Relaxed structures from a DFT study of an O vacancy near the interface of Al-doped HfO2/SiO2 on Si(001)

They can include metastable forms and reference structures, such as a clean host or a free molecule. Learned potentials proposed many of the starting structures, and made any amorphous part.

A reaction's end (Al4FH5Hf30O129Si122), relaxed in r2SCAN:
291
Lattice="10.8885 0 0 0 10.8885 0 1.0586 -0.7859 38.2747" pbc="T T T"
O 2.991 2.785 0.136
Si 9.417 9.188 0.267
Si 1.973 1.541 0.403
Si 9.972 4.247 0.457
Si 1.24 6.5 0.513
Si 6.483 0.765 0.551
Si 4.119 3.843 0.632
Si 7.271 6.916 0.555
Si 4.833 9.933 0.628
Si 0.245 2.608 1.663
Si 0.122 8.134 1.726
Si 8.341 10.772 1.681
Si 5.664 2.587 1.83
Si 2.897 5.428 1.817
Si 8.436 5.365 1.839
Si 5.708 8.126 1.818
Si 3.019 10.847 1.783
Si 9.737 1.272 3.02
Si 1.573 9.469 3.046
Si 1.562 3.983 3.131
Si 7.04 3.99 3.125
Si 4.293 6.781 3.13
Si 4.288 1.304 3.242
Si 9.74 6.771 3.195
Si 7.08 9.436 3.198
Si 0.219 -0.058 4.422
Si 5.685 -0.076 4.526
Si 8.416 2.638 4.455
Si 2.919 2.676 4.541
Si 0.227 5.373 4.492
Si 5.665 5.384 4.46
Si 2.922 8.134 4.469
Si 8.395 8.094 4.572
Si 7.047 1.309 5.845
Si 4.311 4.044 5.845
Si 9.743 4.018 5.846
Si 1.59 6.747 5.834
Si 9.778 9.484 5.844
Si 1.551 1.293 5.851
Si 7.004 6.728 5.878
Si 4.288 9.467 5.863
Si 2.929 -0.051 7.219
Si 8.406 -0.049 7.191
Si 0.211 2.666 7.215
Si 5.672 2.674 7.192
Si 2.96 5.407 7.194
Si 8.382 5.372 7.224
Si 0.228 8.107 7.194
Si 5.644 8.104 7.225
Si 1.6 4.045 8.544
Si 7.032 9.493 8.546
Si 4.309 1.323 8.566
Si 9.738 1.301 8.571
Si 7.013 4.019 8.579
Si 4.289 6.747 8.588
Si 9.749 6.763 8.572
Si 1.563 9.463 8.568
Si 11.085 -0.069 9.926
Si 5.689 -0.031 9.923
Si 8.369 2.644 9.921
Si 2.945 2.691 9.922
Si 5.657 5.388 9.934
Si 11.145 5.408 9.913
Si 2.921 8.117 9.923
Si 8.376 8.143 9.92
Si 1.572 1.301 11.242
Si 9.768 4.012 11.204
Si 4.3 9.485 11.233
Si 7.038 1.311 11.345
Si 4.306 4.035 11.312
Si 1.586 6.777 11.325
Si 7.002 6.79 11.264
Si 9.708 9.501 11.328
Si 8.438 5.414 12.504
Si 2.973 -0.024 12.578
Si 11.071 2.629 12.587
Si 5.602 8.138 12.634
Si 5.677 2.689 12.687
Si 2.978 5.425 12.678
Si 11.085 8.149 12.668
Si 8.361 -0.052 12.765
Si 1.564 4.01 13.881
Si 7.071 4.149 13.912
Si 4.311 1.299 14.018
Si 9.706 6.755 13.967
Si 1.604 9.532 13.952
Si 9.741 1.342 14.109
Si 4.315 6.77 14.114
Si 6.924 9.463 14.075
Si 2.755 2.536 15.238
Si 10.9 5.145 15.187
Si 6.242 5.915 15.224
Si 7.897 7.646 15.168
Si 0.601 0.272 15.307
Si 8.595 3.056 15.29
Si 3.053 8.343 15.356
Si 5.29 10.556 15.43
O 9.775 4.098 15.747
O 1.655 1.431 15.771
O 4.171 9.43 15.848
H 3.363 3.198 16.419
O 0.814 5.667 16.501
H 8.243 7.977 16.569
O 7.814 2.69 16.682
O 2.282 7.821 16.708
O 11.145 10.454 16.748
O 6.154 5.419 16.791
O 5.735 0.295 16.858
Si 1.176 6.906 17.454
O 10.709 7.704 17.801
O 9.773 1.501 17.854
Si 10.5 0.1 18.113
Si 8.324 2.165 18.122
O 4.005 5.218 18.193
Si 5.578 5.577 18.278
Si 6.053 0.106 18.442
O 9.472 9.863 18.633
O 7.297 1.104 18.716
O 6.527 9.482 18.716
O 1.734 6.332 18.857
O 5.741 7.062 18.866
Si 9.739 8.29 18.944
O 8.302 7.573 18.972
O 0.68 0.352 19.34
O 8.522 3.3 19.255
O 6.271 4.554 19.309
O 4.863 0.492 19.446
Si 2.903 5.348 19.354
Si 6.83 8.093 19.455
O 2.289 3.83 19.617
Si 7.5 4.087 20.232
O 10.431 8.21 20.4
O 3.538 5.87 20.737
O 8.36 5.339 20.83
Si 11.163 0.688 20.859
O 9.576 1.012 21.011
H 1 2.091 21.009
Si 2.364 3.133 21.05
O 6.791 8.167 21.066
O 6.907 0.173 21.321
Hf 4.918 0.659 21.433
O 3.449 2.062 21.365
O 6.88 3.207 21.457
O 0.734 -0.416 21.918
Si 8.345 0.45 21.914
O 1.829 7.905 22.143
O 2.087 4.179 22.223
Hf 10.845 8.617 22.246
O 3.906 10.102 22.181
Si 9.062 5.615 22.257
O 10.595 5.228 22.432
Hf 2.873 6.324 22.549
Al 7.644 8.447 22.512
O 8.88 9.841 22.53
O 9.01 7.254 22.66
F 11.251 2.43 23.161
O 8.116 1.309 23.283
O 8.142 4.774 23.325
O 5.266 1.542 23.367
Hf 6.79 2.949 23.442
Al 0.755 4.225 23.521
O 4.1 7.549 23.479
Hf 2.861 9.385 23.638
O 6.942 8.885 24.068
O 1.757 5.715 24.189
O 0.753 8.786 24.224
O 5.123 3.822 24.329
O 2.663 0.408 24.6
Hf 8.417 -0.348 24.774
O 10.207 0.432 24.805
Hf 3.825 2.173 24.806
O 2.06 3.28 24.785
O 10.371 3.918 24.866
Hf 5.477 7.811 25.205
Hf 11.17 2.032 25.341
Hf 8.717 5.052 25.331
O 6.864 6.144 25.28
O 7.482 3.381 25.412
O 3.887 9.226 25.386
O 4.242 6.179 25.85
O 7.507 0.826 25.923
Hf 2.411 5.133 26.027
O 9.996 6.404 26.034
Hf 11.026 8.171 26.032
O 9.195 9.203 26.142
Hf 5.67 4.697 26.16
O 4.439 1.262 26.474
Hf 2.954 -0.232 26.716
O 3.844 3.739 26.663
O 1.578 1.468 26.782
O 1.582 6.838 26.87
O 6.085 8.438 26.971
O 10.062 2.21 27.142
O 1.38 9.396 27.07
Hf 8.055 2.243 27.227
O 0.954 4.342 27.274
O 8.615 4.574 27.404
O 6.223 3.223 27.623
O 6.074 5.835 27.895
Hf 10.381 5.654 28.063
O 10.39 7.832 28.126
O 3.724 9.099 28.201
Hf 8.904 9.369 28.156
O 7.927 0.343 28.363
Hf 4.386 2.383 28.351
Hf 0.918 2.557 28.476
O 3.029 0.763 28.605
Hf 1.906 7.965 28.614
Hf 5.53 7.665 28.698
O 10.353 -0.551 29.007
O 3.58 6.649 28.958
O 2.714 3.36 29.1
Hf 7.047 4.696 29.2
O 7.72 8.27 29.287
O 5.377 0.926 29.517
O 7.897 2.806 29.48
O 10.727 3.988 29.523
O 0.917 6.36 29.613
O 8.918 5.784 29.724
O 5.122 3.944 29.811
Hf 3.791 -0.578 29.919
Hf 7.363 1.038 30.107
Hf 3.459 5.037 30.149
O 1.821 9.436 30.151
O 0.887 1.562 30.339
O 6.457 6.346 30.424
O 5.047 8.701 30.442
Al 8.093 7.117 30.698
Hf 10.995 -0.348 30.803
O 8.904 0.151 31.144
Hf 10.915 5.251 31.071
O 1.951 4.698 31.516
O 3.986 6.136 31.748
O 3.8 -0.086 31.818
O 6.551 0.29 31.857
Al 1.244 2.279 31.938
O 9.482 6.611 32
O 7.485 8.248 31.978
Hf 5.415 7.602 32.214
O 10.139 9.15 32.203
O 10.832 3.469 32.43
O 0.946 7.001 32.524
Si 5.133 -0.018 32.687
O 11.468 0.714 32.655
O 2.757 2.445 32.732
Hf 7.976 10.002 32.752
Si 10.404 7.681 32.868
O 7.284 3.454 33.143
O 6.246 6.046 33.178
O 5.651 9.438 33.244
Hf 2.564 5.968 33.258
O 3.52 7.963 33.349
O 5.119 1.355 33.524
O 9.153 1.426 33.626
O 4.692 3.913 33.562
Si 6.19 4.561 33.744
Si 3.96 2.469 33.771
Si 10.684 0.954 34.06
Si 10.932 3.728 34.101
Si 8.28 2.725 34.226
O 1.058 4.918 34.272
O 10.115 7.965 34.464
O 9.393 3.856 34.627
O 3.48 -0.458 34.673
O 7.61 -0.481 34.68
O 11.39 2.26 34.713
Si 3.215 8.835 34.698
O 10.668 -0.365 34.971
O 3.499 5.837 35.008
O 1.631 8.608 34.97
O 3.54 2.099 35.306
O 6.63 4.62 35.286
O 7.446 2.049 35.424
Si 11.019 8.986 35.409
Si 7.073 0.511 35.842
Si 3.887 0.603 35.868
O 4.054 8.208 35.927
O 5.473 0.417 36.18
Si 3.92 6.635 36.326
Si 6.38 4.951 36.822
O 5.319 6.154 36.97
O 10.858 8.876 37.004
O 2.909 0.212 37.118
O 7.869 0.232 37.228
H 10.365 2.913 37.521
O 5.837 3.619 37.534
O 7.763 5.399 37.493
O 2.807 6.523 37.478
H 5.611 8.826 37.489
O 1.258 4.573 38.241
O 9.385 7.231 38.252

A reaction's end (Al4FH5Hf30O129Si122), relaxed in r2SCAN:
291
Lattice="10.8885 0 0 0 10.8885 0 1.0586 -0.7859 38.2747" pbc="T T T"
O 2.969 2.802 0.129
Si 9.394 9.197 0.274
Si 1.95 1.555 0.38
Si 9.942 4.247 0.44
Si 1.21 6.499 0.503
Si 7.252 6.924 0.537
Si 6.458 0.771 0.555
Si 4.095 3.851 0.646
Si 4.812 9.939 0.617
Si 0.212 2.605 1.645
Si 0.091 8.126 1.723
Si 8.308 10.769 1.687
Si 5.629 2.581 1.839
Si 2.859 5.427 1.819
Si 8.403 5.361 1.823
Si 5.678 8.122 1.801
Si 2.984 10.844 1.758
Si 9.707 1.268 3.011
Si 1.543 9.465 3.033
Si 1.523 3.973 3.123
Si 7.01 3.987 3.119
Si 4.261 6.778 3.12
Si 4.246 1.29 3.235
Si 9.704 6.76 3.188
Si 7.042 9.425 3.193
Si 0.182 -0.071 4.409
Si 8.379 2.627 4.447
Si 5.64 -0.094 4.52
Si 2.874 2.659 4.534
Si 0.184 5.356 4.487
Si 5.626 5.373 4.451
Si 2.884 8.124 4.459
Si 8.354 8.076 4.566
Si 1.506 1.273 5.845
Si 7.006 1.293 5.833
Si 4.269 4.028 5.833
Si 9.701 4 5.843
Si 1.55 6.731 5.823
Si 9.739 9.469 5.831
Si 6.961 6.71 5.873
Si 4.244 9.449 5.86
Si 2.878 -0.077 7.213
Si 8.361 -0.073 7.179
Si 11.05 2.639 7.211
Si 5.625 2.653 7.18
Si 8.332 5.347 7.218
Si 2.914 5.385 7.184
Si 5.595 8.078 7.22
Si 11.069 8.085 7.182
Si 1.552 4.018 8.531
Si 6.985 9.467 8.534
Si 4.26 1.299 8.551
Si 9.686 1.274 8.568
Si 6.961 3.993 8.575
Si 4.242 6.717 8.587
Si 9.698 6.74 8.558
Si 1.513 9.431 8.562
Si 5.635 -0.061 9.903
Si 11.028 -0.106 9.918
Si 8.307 2.612 9.919
Si 2.896 2.662 9.908
Si 5.605 5.355 9.939
Si 11.088 5.376 9.892
Si 2.866 8.078 9.922
Si 8.317 8.108 9.912
Si 1.524 1.266 11.221
Si 9.707 3.99 11.187
Si 4.256 9.451 11.214
Si 6.965 1.274 11.339
Si 4.251 3.996 11.313
Si 1.527 6.724 11.315
Si 6.949 6.756 11.272
Si 9.646 9.46 11.318
Si 11.012 2.596 12.547
Si 8.381 5.374 12.516
Si 2.93 -0.06 12.553
Si 5.538 8.105 12.636
Si 11.018 8.091 12.647
Si 8.281 -0.099 12.748
Si 5.608 2.645 12.702
Si 2.913 5.37 12.68
Si 1.5 3.939 13.877
Si 7.005 4.106 13.926
Si 1.555 9.478 13.887
Si 4.236 1.248 14.036
Si 9.667 1.315 14.041
Si 9.655 6.71 13.985
Si 4.239 6.733 14.106
Si 6.856 9.423 14.091
Si 0.487 0.186 15.201
Si 10.855 5.083 15.189
Si 6.159 5.877 15.225
Si 7.831 7.596 15.173
Si 2.636 2.434 15.26
Si 8.545 3.001 15.283
Si 2.959 8.3 15.349
Si 5.21 10.503 15.457
O 9.719 4.047 15.746
O 1.538 1.308 15.767
O 4.083 9.376 15.851
H 3.214 3.088 16.46
O 0.807 5.56 16.498
O 10.9 10.248 16.53
H 8.156 7.922 16.579
O 7.8 2.59 16.679
O 2.15 7.787 16.683
O 6.022 5.394 16.788
O 5.634 0.231 16.897
Si 1.117 6.809 17.46
O 9.729 1.305 17.831
O 10.592 7.493 17.835
Si 10.335 -0.179 17.957
Si 8.321 2.046 18.111
O 4.011 4.989 18.349
Si 5.537 5.532 18.31
O 9.236 9.638 18.445
Si 5.965 0.086 18.483
O 7.245 1.043 18.719
O 1.76 6.276 18.838
O 6.379 9.454 18.813
O 5.583 7.045 18.858
Si 9.594 8.128 18.932
O 8.14 7.436 19.016
O 0.564 -0.199 19.132
O 8.572 3.195 19.222
O 6.436 4.64 19.297
O 4.797 0.575 19.482
Si 2.897 5.328 19.463
Si 6.692 8.036 19.494
O 2.194 3.917 19.959
Si 7.635 4.079 20.195
O 10.321 8.121 20.381
Si 11.164 0.415 20.605
H 1.094 1.607 20.561
O 3.61 6.059 20.713
O 9.562 0.808 20.797
O 8.618 5.251 20.777
O 6.696 8.103 21.111
O 6.846 0.181 21.326
Si 2.293 3.276 21.426
O 6.943 3.264 21.433
Hf 4.864 0.752 21.461
O 3.341 2.122 21.665
Si 8.347 0.413 21.783
O 0.672 10.291 21.8
F 0.815 2.95 22.153
Si 9.183 5.672 22.224
O 1.961 7.939 22.209
Hf 10.909 8.467 22.21
O 3.893 10.173 22.212
O 2.494 4.492 22.477
O 10.774 5.549 22.481
Al 7.617 8.466 22.508
O 8.854 9.839 22.499
Hf 3.14 6.452 22.573
O 8.968 7.274 22.644
O 8.232 1.361 23.126
O 8.274 4.784 23.261
O 5.364 1.579 23.395
Hf 6.9 2.963 23.403
Al 0.95 4.53 23.568
O 4.315 7.697 23.55
Hf 2.916 9.428 23.691
O 6.997 8.933 24.095
O 0.792 8.84 24.231
O 5.233 3.872 24.328
O 1.92 5.923 24.331
Hf 8.629 -0.233 24.63
O 2.737 0.438 24.648
O 10.374 0.669 24.649
O 10.469 3.88 24.607
O 2.082 3.291 24.703
Hf 3.908 2.228 24.775
Hf 8.801 5.11 25.248
O 6.982 6.193 25.272
Hf 5.62 7.939 25.269
O 7.611 3.412 25.371
Hf 11.261 2.183 25.45
O 3.99 9.287 25.461
O 7.64 0.86 25.817
O 10.23 6.353 25.767
O 4.36 6.28 25.933
Hf 11.062 8.192 26.027
O 9.336 9.34 26.006
Hf 5.763 4.756 26.142
Hf 2.519 5.242 26.096
O 4.506 1.307 26.466
O 3.922 3.782 26.623
Hf 3.023 -0.185 26.727
O 1.667 1.512 26.838
O 1.551 6.809 27.046
O 0.998 4.292 27.142
O 6.395 8.539 27.059
O 1.483 9.352 27.129
Hf 8.11 2.244 27.168
O 10.122 2.252 27.175
O 8.721 4.674 27.345
O 6.31 3.258 27.576
O 6.17 5.875 27.905
O 9.997 7.695 27.862
Hf 10.459 5.688 27.999
Hf 8.704 9.276 28.004
O 3.888 9.101 28.228
O 7.955 0.375 28.311
Hf 4.478 2.41 28.33
Hf 1.028 2.624 28.501
O 3.12 0.794 28.618
Hf 2.091 7.994 28.67
Hf 5.67 7.699 28.753
O 3.661 6.622 29.016
O 10.216 10.025 29.037
O 2.817 3.419 29.106
Hf 7.158 4.717 29.19
O 8.005 2.828 29.428
O 7.674 8.277 29.377
O 5.455 0.947 29.495
O 10.873 4.107 29.473
O 11.688 6.616 29.617
O 5.262 3.899 29.817
O 8.957 5.777 29.774
Hf 3.894 -0.538 29.929
Hf 7.443 1.074 30.074
O 1.907 9.495 30.125
Hf 3.647 5.037 30.227
O 0.858 1.533 30.283
O 6.491 6.326 30.449
O 5.087 8.701 30.496
Hf 10.97 -0.4 30.73
Al 8.12 7.11 30.759
Hf 10.965 5.37 31.043
O 8.948 0.21 31.136
O 2.009 4.864 31.451
O 3.846 -0.041 31.816
O 6.592 0.333 31.833
O 4.074 6.176 31.811
Al 1.232 2.218 31.903
O 9.502 6.637 32.042
O 7.517 8.273 32.022
O 10.132 9.187 32.216
Hf 5.463 7.655 32.28
O 10.899 3.491 32.354
O 0.964 7.087 32.532
O 11.479 0.682 32.627
O 2.773 2.489 32.633
Si 5.182 0.04 32.681
Hf 8.008 10.052 32.755
Si 10.411 7.727 32.896
O 7.291 3.476 33.139
Hf 2.584 6.043 33.248
O 6.305 6.083 33.218
O 5.695 9.507 33.264
O 3.546 8.023 33.367
O 5.144 1.422 33.495
O 4.692 3.961 33.498
O 9.175 1.448 33.594
Si 3.957 2.516 33.708
Si 6.197 4.585 33.74
Si 10.705 0.966 34.031
Si 10.971 3.75 34.024
Si 8.31 2.753 34.203
O 1.083 4.951 34.209
O 10.124 8.008 34.487
O 11.428 2.284 34.641
O 9.434 3.886 34.556
O 3.506 -0.416 34.661
O 7.636 -0.431 34.681
Si 3.223 8.884 34.717
O 10.677 -0.321 34.982
O 3.506 5.875 34.999
O 1.639 8.662 34.982
O 3.522 2.147 35.241
O 6.581 4.594 35.294
O 7.511 2.088 35.429
Si 11.027 9.03 35.43
Si 7.092 0.56 35.843
Si 3.892 0.668 35.841
O 4.045 8.239 35.948
O 5.482 0.503 36.151
Si 3.911 6.659 36.331
Si 6.36 4.958 36.826
O 5.307 6.169 36.974
O 10.857 8.909 37.021
O 2.905 0.263 37.078
O 7.856 0.256 37.237
H 10.34 2.916 37.5
O 7.756 5.415 37.463
O 2.787 6.525 37.471
H 5.612 8.848 37.471
O 5.831 3.635 37.561
O 1.229 4.573 38.224
O 9.365 7.242 38.236

A reaction's end (Al4FH5Hf30O129Si122), relaxed in r2SCAN:
291
Lattice="10.8885 0 0 0 10.8885 0 1.0586 -0.7859 38.2747" pbc="T T T"
O 2.974 2.786 0.144
Si 9.398 9.182 0.279
Si 1.956 1.538 0.388
Si 9.947 4.232 0.458
Si 1.216 6.488 0.512
Si 7.251 6.908 0.548
Si 6.458 0.755 0.555
Si 4.811 9.92 0.63
Si 4.102 3.838 0.651
Si 0.219 2.588 1.662
Si 0.096 8.113 1.734
Si 8.31 10.756 1.693
Si 5.635 2.566 1.847
Si 8.405 5.347 1.838
Si 2.866 5.413 1.829
Si 5.681 8.107 1.819
Si 2.986 10.829 1.774
Si 9.71 1.251 3.028
Si 1.531 3.96 3.138
Si 7.014 3.97 3.137
Si 4.266 6.762 3.14
Si 1.547 9.449 3.053
Si 4.252 1.277 3.248
Si 9.709 6.745 3.202
Si 7.048 9.412 3.208
Si 0.185 -0.087 4.432
Si 8.384 2.61 4.468
Si 0.189 5.341 4.503
Si 5.63 5.355 4.473
Si 2.889 8.106 4.482
Si 5.644 10.781 4.538
Si 2.881 2.645 4.551
Si 8.359 8.062 4.582
Si 1.554 6.712 5.849
Si 1.514 1.259 5.867
Si 7.01 1.275 5.857
Si 4.273 4.01 5.858
Si 9.708 3.984 5.864
Si 6.968 6.694 5.894
Si 4.251 9.434 5.883
Si 9.742 9.45 5.856
Si 2.885 -0.092 7.238
Si 8.362 -0.092 7.207
Si 5.63 2.636 7.207
Si 11.057 2.624 7.236
Si 8.339 5.332 7.242
Si 2.917 5.362 7.214
Si 5.603 8.062 7.246
Si 11.073 8.066 7.21
Si 4.267 1.281 8.584
Si 9.693 1.255 8.592
Si 1.557 3.996 8.572
Si 6.97 3.976 8.6
Si 4.247 6.7 8.611
Si 9.704 6.72 8.593
Si 1.518 9.418 8.588
Si 6.991 9.448 8.571
Si 5.639 -0.079 9.944
Si 11.03 -0.124 9.949
Si 8.318 2.594 9.945
Si 11.093 5.358 9.935
Si 2.872 8.064 9.945
Si 2.898 2.632 9.953
Si 5.612 5.338 9.963
Si 8.328 8.09 9.952
Si 9.714 3.962 11.229
Si 1.522 1.23 11.272
Si 4.261 3.979 11.34
Si 1.534 6.722 11.349
Si 6.952 6.737 11.305
Si 4.251 9.432 11.253
Si 6.986 1.256 11.371
Si 9.66 9.443 11.364
Si 8.383 5.351 12.549
Si 2.907 -0.116 12.617
Si 11.021 2.57 12.6
Si 5.621 2.623 12.723
Si 2.925 5.367 12.698
Si 5.541 8.091 12.667
Si 11.035 8.084 12.707
Si 8.297 -0.114 12.796
Si 1.514 3.944 13.896
Si 4.238 1.222 14.037
Si 7.01 4.083 13.961
Si 9.66 6.69 14.013
Si 1.562 9.427 14.026
Si 9.696 1.276 14.116
Si 4.246 6.721 14.137
Si 6.858 9.406 14.127
Si 10.871 5.075 15.225
Si 6.158 5.864 15.245
Si 7.84 7.578 15.203
Si 0.543 0.195 15.323
Si 2.69 2.464 15.261
Si 8.564 2.987 15.303
Si 2.986 8.223 15.49
Si 5.192 10.488 15.473
O 1.588 1.362 15.794
O 9.733 4.034 15.767
O 4.101 9.343 15.932
H 3.302 3.126 16.44
O 0.806 5.527 16.547
H 8.188 7.903 16.605
O 7.823 2.603 16.715
O 11.078 10.349 16.739
O 5.956 5.424 16.812
O 5.602 0.31 16.878
O 2.291 7.632 16.869
Si 1.185 6.673 17.607
O 9.803 1.405 17.93
O 10.711 7.492 17.935
Si 8.339 2.04 18.13
Si 10.533 -0.018 18.159
Si 5.477 5.513 18.335
Si 5.975 0.099 18.442
O 3.968 4.965 18.401
O 7.309 0.977 18.688
O 6.334 9.437 18.681
O 9.48 9.749 18.651
O 1.704 5.958 18.971
O 5.627 6.993 18.956
O 8.201 7.562 18.995
Si 9.697 8.177 18.987
O 0.783 0.161 19.3
O 8.504 3.187 19.294
O 6.343 4.523 19.255
O 4.873 0.621 19.498
Si 6.717 8.082 19.459
H 9.957 3.555 19.617
Si 2.846 4.954 19.564
O 2.458 3.42 19.948
F 10.817 3.816 19.931
Si 7.503 4.08 20.238
O 10.373 8.079 20.448
Si 0.585 0.66 20.848
O 8.41 5.33 20.77
O 3.459 5.583 20.937
O 9.82 0.992 20.969
O 6.677 8.261 21.06
O 7.054 0.224 21.296
Si 2.029 2.542 21.272
Hf 5.043 0.767 21.47
O 6.853 3.249 21.468
Si 8.535 0.522 21.821
O 0.839 10.296 21.887
O 3.443 2.063 22.036
Si 9.002 5.816 22.193
O 1.998 7.921 22.183
O 4.024 10.2 22.177
Hf 10.908 8.493 22.255
O 1.257 3.414 22.365
O 10.61 5.792 22.428
Al 7.571 8.666 22.462
O 8.967 9.915 22.524
Hf 3.165 6.464 22.631
O 8.8 7.389 22.628
O 8.325 1.454 23.156
O 8.224 4.844 23.256
O 5.579 1.469 23.387
Al 11.502 4.611 23.387
O 4.357 7.764 23.435
Hf 6.928 2.974 23.464
Hf 2.913 9.461 23.576
O 1.977 5.635 24.026
O 6.967 9.08 24.067
O 0.813 8.767 24.226
Hf 3.845 2.085 24.398
O 5.157 3.793 24.352
O 2.607 0.407 24.553
O 10.419 3.911 24.602
Hf 8.63 -0.182 24.653
O 10.39 0.703 24.672
O 2.255 3.24 24.949
Hf 5.607 7.993 25.222
Hf 8.748 5.198 25.26
O 6.952 6.253 25.261
Hf 11.295 2.225 25.445
O 7.588 3.486 25.383
O 3.967 9.335 25.371
O 4.316 6.296 25.72
O 10.261 6.376 25.669
O 7.606 0.919 25.802
Hf 2.505 5.129 26.026
Hf 11.054 8.209 26.031
O 9.327 9.373 26.004
Hf 5.706 4.784 26.125
O 4.33 1.485 26.302
Hf 2.991 -0.139 26.667
O 1.524 1.397 26.899
O 3.934 4.107 26.992
O 1.561 6.783 26.963
O 6.363 8.56 27.016
O 10.091 2.319 27.137
O 0.994 4.272 27.137
O 1.495 9.345 27.105
Hf 8.098 2.278 27.164
O 8.714 4.742 27.329
O 6.297 3.274 27.553
O 9.976 7.673 27.82
O 6.16 5.908 27.867
Hf 10.473 5.682 27.988
Hf 8.705 9.287 28.003
O 3.897 9.095 28.184
O 7.98 0.389 28.293
Hf 4.451 2.452 28.283
O 3.175 0.779 28.538
Hf 0.986 2.603 28.515
Hf 2.106 7.985 28.616
Hf 5.651 7.719 28.722
O 3.667 6.647 29.001
O 10.224 9.983 29.037
O 2.766 3.333 29.189
Hf 7.128 4.741 29.166
O 7.99 2.85 29.403
O 7.661 8.284 29.352
O 5.471 0.963 29.456
O 10.841 4.102 29.465
O 11.696 6.598 29.578
O 5.241 3.926 29.794
O 8.949 5.786 29.766
Hf 3.905 -0.535 29.883
Hf 7.439 1.088 30.054
O 1.918 9.486 30.083
Hf 3.608 5.034 30.178
O 0.838 1.5 30.28
O 6.481 6.338 30.433
O 5.086 8.714 30.472
Hf 10.974 -0.43 30.73
Al 8.113 7.113 30.739
Hf 10.952 5.37 31.032
O 8.943 0.195 31.112
O 1.988 4.867 31.439
O 3.842 -0.022 31.77
O 6.589 0.351 31.816
O 4.061 6.159 31.777
Al 1.227 2.2 31.894
O 9.494 6.632 32.039
O 7.509 8.269 32.004
Hf 5.453 7.64 32.247
O 10.122 9.179 32.22
O 10.888 3.475 32.335
O 0.958 7.088 32.518
Si 5.171 0.044 32.646
O 11.476 0.663 32.623
O 2.755 2.487 32.643
Hf 7.992 10.052 32.735
Si 10.403 7.717 32.896
O 7.277 3.46 33.135
Hf 2.577 6.03 33.227
O 6.286 6.071 33.206
O 5.681 9.507 33.222
O 3.545 8.007 33.355
O 5.125 1.408 33.489
O 4.682 3.95 33.512
O 9.167 1.427 33.586
Si 3.944 2.506 33.712
Si 6.188 4.574 33.737
Si 10.699 0.949 34.025
Si 10.96 3.737 34.005
Si 8.301 2.735 34.194
O 1.066 4.944 34.186
O 9.425 3.87 34.541
O 10.122 7.993 34.489
O 11.417 2.274 34.629
O 3.496 -0.434 34.659
O 7.624 -0.449 34.669
Si 3.221 8.864 34.709
O 10.679 -0.334 34.985
O 3.482 5.862 34.993
O 1.637 8.643 34.98
O 3.514 2.129 35.245
O 6.588 4.59 35.291
O 7.506 2.068 35.424
Si 11.026 9.015 35.43
Si 7.086 0.54 35.836
Si 3.887 0.648 35.838
O 4.043 8.22 35.94
O 5.477 0.483 36.148
Si 3.9 6.64 36.324
Si 6.357 4.944 36.824
O 5.295 6.147 36.966
O 10.856 8.891 37.023
O 2.91 0.247 37.087
O 7.848 0.234 37.234
H 10.345 2.9 37.518
O 7.746 5.406 37.475
O 2.784 6.51 37.475
H 5.6 8.822 37.487
O 5.831 3.619 37.56
O 1.234 4.558 38.243
O 9.369 7.224 38.25
